Calculated properties

- hexagonal IrRhCu6 in P-6m2: DFT-PBE density of states within about 0.4 eV of the Fermi level 0.821 states/eV per atom